Calculated properties

Formula & Symmetry & Case & Theory & Remark & Result \\
\hline
Sr$_{4}$PbTe$_{3}$Se$_{2}$ & Cm, No. 8 & - & r²SCAN & - & orientationally averaged electronic relative permittivity ε$_{r}$,∞ 6.697; zero-frequency electronic refractive index (directional average) 2.588 \\
KLiTl$_{2}$O$_{2}$ & Cm, No. 8 & - & EV93 & - & orientationally averaged electronic relative permittivity ε$_{r}$,∞ 4.635; zero-frequency electronic refractive index (directional average) 2.153 \\
Na2TaBiO6 & R3 & at 8 GPa & PBEsol & - & orientationally averaged electronic relative permittivity ε$_{r}$,∞ 5.496; zero-frequency electronic refractive index (directional average) 2.344; refractive index difference n$_{e}$ − n$_{o}$ 0.025 \\
IrCsSe2 & P63/mmc & lattice parameters set to CsIrS2 values & SOGGA11 & doubtful & orientationally averaged electronic relative permittivity ε$_{r}$,∞ 10.77; zero-frequency electronic refractive index (directional average) 3.282 \\